DFT results

- calcium aluminum fluoride Ca2AlF8 (#12): PET-MAD-S 1.6 (machine-learned potential) formation energy -3.69 eV per atom
- cesium tin fluoride Cs2SnF6 (#164): TPSS formation energy -2.77 eV per atom
- Cu4C4N4TeSeS2 (Cm): GGA-PBEsol formation energy 0.26 eV per atom
- SnTe5 (Cmcm): LDA (remark: doubtful: it includes the strain energy of another functional's geometry) formation energy 0.09 eV per atom
- intermetallic LaScAl2 (#123): HSE (remark: doubtful: it includes the strain energy of another functional's geometry) formation energy -0.46 eV per atom
- Co4Cu (P-6m2): r²SCAN formation energy 0.05 eV per atom
- Sc10CoNi (P-1): WC (remark: doubtful: it includes the strain energy of another functional's geometry) formation energy -0.09 eV per atom
- scandium titanium nitride Sc3Ti5N8 (#166): PET-MAD-S 1.6 (machine-learned potential) formation energy -2.09 eV per atom
- indium aluminum telluride InAlTe3 (#9): PET-OMAD-S (machine-learned potential) formation energy -0.32 eV per atom
- intermetallic SrCd6Zn3Ag (#187): GGA-PBEsol formation energy -0.12 eV per atom
- intermetallic W2Ni3IrCo2 (#6): GGA-PBEsol formation energy -0.14 eV per atom
- intermetallic PtAg4Cu3 (#47): AM05 (remark: doubtful: it includes the strain energy of another functional's geometry) formation energy 0.07 eV per atom